compound	space group	system	method	remark	result	observed
Y₅Ta₂O₁₂	C2/m	-	r2SCAN	doubtful: a missing or small moment may come from starting with too little spin, or none	calculated E_gap 0.00 eV	-
Cs₅CuO₂Te	P4/mmm	at a pressure of 1.5 GPa	r2SCAN	-	min. optical phonon freq. at Γ (imag. as negative) 34.07 cm⁻¹	-
Ce₂Rh	R3̄m	-	PBEsol	-	theoretical density 9.387 g/cm^3; mean nearest-neighbour (NN) spacing 2.793 Å; unit cell dimension a 4.054 Å; lattice constant c 14.29 Å; average nearest-neighbor distance at the 3-coordinate Ce site 2.793 Å	-
Ba₂AgCuSb₂	P6̄m2	-	rev-vdW-DF2	without LO-TO splitting	highest Γ-point phonon frequency 160 cm⁻¹	-
CsTaOBrCl₃	P1	-	rVV10	without LO-TO splitting	highest Γ-point phonon frequency 563 cm⁻¹	-
A-type Y2O3	P-3m1	+1.5% uniaxial strain along [1-100]	revTPSS	-	calculated lowest direct band-gap energy E_dir 4.464 eV	unstrained Y2O3 (Ia-3): band gap 5.7 eV
CoAuIn	Imma	-	LDA (VWN)	-	near-Fermi-level density of states (DOS, window half-width ≈ 0.2 eV) 0.890 states/eV per atom	-
KNa2Au3SbAs	R3m	-	HSE06	-	calculated E_gap 0.61 eV	-